Simulation summary

the reaction Si(CH3)(CHCH2)* → SiCH3* + CH2CH* on Cu(111) was studied in r2SCAN+rVV10//rev-vdW-DF2 (remark: not checked against measurements), where its ΔE of reaction with adsorbates at infinite separation equals 0.53 eV.
*BHN(C(CH₃)(NCH₃))(CH₃) → *Me-amd + *BH over Ru(0001) (Me-amd: N,N'-dimethylacetamidinate) was studied in RPBE//rev-vdW-DF2 (remark: not checked against measurements), where its ΔE of reaction with adsorbates at infinite separation equals 0.45 eV.
Within r2SCAN+rVV10, the reaction Ru(tmm)(CO)3 → Ru(tmm)(CO)3* (between the inhibitors; Ru(tmm)(CO)3 = tricarbonyl(trimethylenemethane)ruthenium) at a full inhibitor layer of (dimethylamino)trimethylsilane (bound by SiMe3(NMe2) → SiC5H14N* + ½ H2; 2.0 per nm²) on bare W(110) slab (cell footprint 1.48 nm²) (remark: not checked against measurements) is found to have a reaction energy from the separated reactants to the adsorbed products of -2.49 eV.
Within r2SCAN+rVV10//rev-vdW-DF2, CHNH₂* → NH₂* + CH* on Co/Si-terminated CoSi₂(110) (remark: not checked against measurements) is found to have a ΔE of reaction with adsorbates at infinite separation of -0.98 eV.
Within RPBE//rev-vdW-DF2, the reaction Al(N(CH3)2)2Cl* → Al(N(CH3)2)Cl* + N(CH3)2* on Al-terminated Al3Ti(110) (remark: this method puts whole depositions too far uphill) is found to have a ΔE of reaction with adsorbates at infinite separation of -0.12 eV.
The reaction Ru(chd)(CO)3 → Ru(CO)3* + chd* (Ru(chd)(CO)3 = tricarbonyl(1,3-cyclohexadiene)ruthenium) on bare Mo(110) slab (cell footprint 1.12 nm²) was studied in optB88-vdW//r2SCAN+rVV10 (remark: not checked against measurements), where its ΔE_r for forming the adsorbed products from the non-interacting reactants, with the surface annealed equals -5.22 eV.
The reaction [C6H6N]* + MoCl5 → Cl* + [C6H6N]MoCl4 at a full inhibitor layer of aniline (bound by aniline → C6H6N* + ½ H2; 4.5 per nm²) on pristine TiN(100) (cell footprint 1.78 nm²) was studied in rev-vdW-DF2//r2SCAN+rVV10 (remark: not checked against measurements; other bonds change too), where its reaction energy from the separated reactants to the separated products equals -0.37 eV.
Within ωB97M-V//r2SCAN+rVV10, the reaction [C2H3O2]* + Ru(dmpd)2 → dmpd* + [C2H3O2]Ru(dmpd) (Ru(dmpd)2 = bis(2,4-dimethylpentadienyl)ruthenium) at a full inhibitor layer of acetic acid (bound by AcOH + OH* → C2H3O2* + H2O; 3.4 per nm²), less one molecule per cell, on OH-terminated amorphous SiO₂ (4.1 OH nm⁻²) (cell footprint 1.45 nm²) (remark: not checked against measurements; a spectator ligand has slipped on or left its metal; one patch of a glass that a learned potential made; the slab has a lower form) is found to have a reaction energy from the separated reactants to the adsorbed products of 0.82 eV.
Within RPBE//rev-vdW-DF2, the surface reaction Si₃H₈(ads) → SiH₃SiH₂SiH₂(ads) + H(ads) on Ni/Si-terminated NiSi(111) with 2.6 Si adatoms per nm² (1.16 nm² of surface per periodic cell) (remark: not checked against measurements) is found to have a ΔE of reaction with adsorbates at infinite separation of -0.80 eV.
Within RPBE//rev-vdW-DF2, the reaction C2* → 2 C* on Co/Si-terminated CoSi(100) precovered with 15.4 Si per nm² (1.17 nm² cell) (remark: not checked against measurements; the surface itself rearranges) is found to have a ΔE of reaction with adsorbates at infinite separation of -0.63 eV.
the reaction AlH2(Me-amd)* → AlH2* + Me-amd* on Ir(111) (Me-amd: N,N'-dimethylacetamidinate) was studied in r2SCAN+rVV10//rev-vdW-DF2 (remark: this method puts whole depositions too far uphill; a bond is so stretched that an adsorbate may be little more than its pieces), where its ΔE of reaction with adsorbates at infinite separation equals 0.41 eV.
The etch step (*Ge)SiF3 + F2(g) → *GeF + SiF4(g) (F2 breaking the last Si-Ge back bond; once the site has reacted with 2 F2) on Si0.5Ge0.5(100)-(2×1), with one F on each dimer atom (at a site where one Si atom starts bonded to F at 1.56, F at 1.59, F at 1.59, Ge at 2.36 Å, 1.22 nm² cell) was studied in RPBE//r2SCAN+rVV10 (remark: not checked against measurements; one random arrangement of the alloy), where its reaction energy from the separated reactants to the separated products equals -7.01 eV.
Within rev-vdW-DF2//r2SCAN+rVV10, the reaction Ru(chd)(CO)3 → C9H7O3Ru* + H* (by C-H scission; Ru(chd)(CO)3 = tricarbonyl(1,3-cyclohexadiene)ruthenium) on bare Pt(111) (1.07 nm² cell) (remark: not checked against measurements; its electronic state is in doubt; other bonds change too) is found to have a ΔE_r for forming the adsorbed products from the non-interacting reactants, with the surface annealed of -2.80 eV.
SiF₃N(CH₃)₂* dissociation to SiF₂N(CH₃)₂* + F* on Ni-terminated δ-Ni₂Si(100) (cell axes ordered b < a < c) was studied in optB88-vdW//rev-vdW-DF2 (remark: not checked against measurements), where its ΔE of reaction with adsorbates at infinite separation equals -0.08 eV.
Within r2SCAN+rVV10//rev-vdW-DF2, the surface reaction CH₃N(ads) → CH₃(ads) + N(ads) on C49-TiSi₂(021) with Si termination (lattice parameters a < c < b) (remark: not checked against measurements) is found to have a ΔE of reaction with adsorbates at infinite separation of -0.93 eV.
Within rev-vdW-DF2, Ni(PF₃)₄* → Ni(PF₃)₃* + PF₃* on Al/Ni-terminated NiAl(110) (remark: this method puts whole depositions too far uphill) is found to have a ΔE of reaction with adsorbates at infinite separation of -1.19 eV.